crystal; space group; measured; functional; remark; formation energy [eV per atom]
VWS4; C2/m, no. 12; -; HSE06+D3(BJ); -; -1.0
Pd2AsTe3; P-3m1, no. 164; -; DFT (PBEsol); -; -0.3
NbTaCr2C4; R-3m; -; DFT (PBEsol); -; -0.2
PbMoSe3Te; Pm, no. 6; -; r2SCAN+rVV10; -; -0.2
La4Pt2Pd2As3P; C2, no. 5; -; SevenNet-l3i5 (machine-learned potential); -; -1.3
Ca2Ag8BiSb; P-4m2, no. 115; -; DFT (PBEsol); -; -0.3
AgLiZnGeTe4; I-4; -; BEEF-vdW; doubtful: it includes the strain energy of another functional's geometry; -0.3
Zn4S3Se; P-4m2, no. 115; -; N12; -; -0.7
VReNbS6; Cm, no. 8; -; r2SCAN+D3(BJ); doubtful: it includes the strain energy of another functional's geometry; -1.1
TmZnAl; P63/mmc, no. 194; -; r2SCAN meta-GGA; -; -0.4
HfAuSi2; P4/nmm; -; MS0; -; -0.3
InAl4Sb4As; I-4, no. 82; -; r2SCAN meta-GGA; -; -0.3
HfVRuNi; P4mm, no. 99; -; SevenNet-l3i5 (machine-learned potential); -; -0.4
Cs2MgH4; I4/mmm, no. 139; -; RPA@r2SCAN; doubtful: it includes the strain energy of another functional's geometry; -0.3
V2N (divanadium nitride); P42/mnm, no. 136; V2N (P-31m): formation enthalpy = -264.5 kJ/mol, or -0.9138 eV/atom (298 K); DFT (PBEsol); -; -1.0
BaRh3Zn2; P6/mmm, no. 191; -; OFR2; doubtful: it includes the strain energy of another functional's geometry; -0.3
Ti4CoNi3Ge4; I-42m, no. 121; -; DFT (PBEsol); -; -0.7
V2ZrTiSi4; Pm; -; DFT (PBEsol); -; -0.6
Al5As4Sb; Imm2, no. 44; -; PET-MAD-S 1.6 (machine-learned potential); -; -0.5
ZnSc4As4S; R3m, no. 160; -; HSE06 hybrid DFT; -; -1.0
Lu6CN2; C2/m, no. 12; -; r2SCAN meta-GGA; -; -1.1
AsS; Fm-3m; AsS (β, realgar): formation enthalpy = -31 kJ/mol, or -0.161 eV/atom (298.15 K); HSE06+D3(BJ); doubtful: it includes the strain energy of another functional's geometry; 0.3
Sc2Fe9Ga; P4/mmm, no. 123; -; HSE06 hybrid DFT; doubtful: it includes the strain energy of another functional's geometry; 0.1
Li2CaY3S6; C2/m, no. 12; -; r2SCAN+SOC; -; -2.2
NbSeS; Pm, no. 6; -; LAK; doubtful: it includes the strain energy of another functional's geometry; -1.0
BaAuO2; Cmmm; -; HSE06 hybrid DFT; doubtful: it includes the strain energy of another functional's geometry; -1.3
Ga3Se2S; Immm; -; DFT (PBEsol); -; -0.4
Pb2SnS3; Pmmn, no. 59; -; DFT-LDA; doubtful: it includes the strain energy of another functional's geometry; -0.6
CuSeF; C2/m, no. 12; -; SevenNet-0 (machine-learned potential); doubtful: it includes the strain energy of another functional's geometry; -0.6
ScPb2TaO6; P4/mcc; -; HSE06 hybrid DFT; -; -2.4
Pd2AuSn; P4/mmm; -; HSE06 hybrid DFT; doubtful: it relaxed to a cell whose proportions differ from the given one's by over 8%; -0.5
Fe2Co5; R-3m, no. 166; -; DFT (PBEsol); -; 0.1